[HSE06 on r2SCAN geometries] amorphous form of InGaZnO₄, O atom (bonded to 2 In, 1 Ga and 1 Zn; 3.01 Å from the defect) at interstitial H (charge -1; as H on metal; nearest metals Zn at 1.6 Å, Ga at 1.7 Å, Zn at 3.0 Å, Zn at 3.2 Å and Ga at 3.3 Å) (remark: such values missed their lab check; a learned potential made the glass; usually not the lowest form at this charge): quadrupole coupling C_Q of ¹⁷O = -3.20 MHz
[r²SCAN] a-InGaZnO (In:Ga:Zn = 3:1:1), O atom (bonded to 2 Ga and 1 Zn; 3.25 Å from the defect) at interstitial H (charge -1; as a hydroxyl; nearest metals In at 2.6 Å, In at 2.6 Å, In at 3.2 Å, Ga at 3.3 Å and Zn at 3.7 Å) (remark: such values missed their lab check; a learned potential made the glass; metals trap two of the electrons, and in HSE06 such forms are almost never as stable as charge +1): quadrupole coupling C_Q of ¹⁷O = 4.73 MHz, field-gradient asymmetry η = 0.88
[r²SCAN] a-InGaZnO (In:Ga:Zn = 1:1:2), O atom (bonded to 1 In, 1 Ga and 2 Zn; 3.03 Å from the defect) at interstitial H (charge -1; as H on metal; nearest metals Zn at 1.7 Å, In at 1.9 Å, Zn at 2.7 Å, Ga at 2.9 Å and Zn at 3.4 Å) (remark: such values missed their lab check; a learned potential made the glass; usually not the lowest form at this charge; includes a lasting rearrangement of the glass): quadrupole coupling C_Q of ¹⁷O = -3.97 MHz, field-gradient asymmetry η = 0.45
[LAK on r2SCAN geometries] a-InGaZnO (In:Ga:Zn = 5:1:3), O atom (bonded to 3 In and 1 Zn; 3.93 Å from the defect) at an O vacancy holding two H (charge 0; as two H on metals; the missing O was bonded to 2 In and 1 Zn; nearest metals In at 2.1 Å, In at 2.1 Å, Zn at 2.2 Å, In at 3.2 Å and Zn at 3.2 Å) (remark: such values missed their lab check; a learned potential made the glass): quadrupole coupling C_Q of ¹⁷O = 1.33 MHz
[HSE06 on r2SCAN geometries] a-InGaZnO (In:Ga:Zn = 1:3:2), O atom (bonded to 1 In and 2 Ga; 3.36 Å from the defect) at an O vacancy holding one H (charge +1; as H on metal; the missing O was bonded to 2 Ga and 1 Zn; nearest metals Ga at 1.9 Å, Zn at 1.9 Å, Ga at 2.4 Å, Ga at 3.7 Å and Zn at 3.9 Å) (remark: such values missed their lab check; a learned potential made the glass): quadrupole coupling C_Q of ¹⁷O = -4.63 MHz
[LAK on r2SCAN geometries] amorphous indium gallium oxide with an atomic In:Ga ratio of 1:1, O atom (bonded to 2 In and 2 Ga; 2.71 Å from the defect) at interstitial H (charge +1; as a hydroxyl; nearest metals Ga at 2.5 Å, Ga at 2.6 Å, In at 2.7 Å, In at 3.0 Å and In at 3.0 Å) (remark: such values missed their lab check; a learned potential made the glass; the sign means little, as η is near 1): quadrupole coupling C_Q of ¹⁷O = -2.80 MHz
[r²SCAN] a-InGaZnO (In:Ga:Zn = 2:1:2), O atom (bonded to 1 In, 1 Ga and 2 Zn at 1.89 to 2.21 Å), quenched sample no. 2, free of defects (remark: such values missed their lab check; a learned potential made the glass): quadrupole coupling C_Q of ¹⁷O = 2.15 MHz, field-gradient asymmetry η = 0.47
[HSE06 on r2SCAN geometries] a-InGaZnO (In:Ga:Zn = 2:2:1), O atom (bonded to 1 In, 2 Ga and 1 Zn; 3.49 Å from the defect) at interstitial H (charge -1; as a hydroxyl; nearest metals In at 2.5 Å, In at 2.7 Å, Ga at 2.8 Å, In at 2.8 Å and In at 2.9 Å) (remark: such values missed their lab check; a learned potential made the glass; metals trap two of the electrons, and in HSE06 such forms are almost never as stable as charge +1): quadrupole coupling C_Q of ¹⁷O = 2.22 MHz